GGA-PBE gives HfMoO5 (Pmn2_1) (uniaxial strain ε = +1.2% along [010]) a unit-cell parameter a of 3.855 angstrom, a unit cell dimension b of 4.017 angstrom, a lattice constant c of 13.21 angstrom, a ρ of 5.754 g cm⁻³, an average nearest-neighbor distance of 1.892 angstrom and a shortest Mo–neighbor distance in the first coordination shell of 1.721 angstrom.
GGA-PBEsol gives Ni3AgCuIn (P-6m2) (at 2.5 GPa) a volumetric change of -1.508 %.
PBE+U gives pyrochlore Y2Mn2O7 a theoretical band gap on the k-point mesh, which may exceed the true gap (0 if below 0.1 eV) of 1.02 eV.
GGA-PBEsol predicts that Zn3SeTe2 (P3m1) has a theoretical smallest direct gap of 0.605 eV.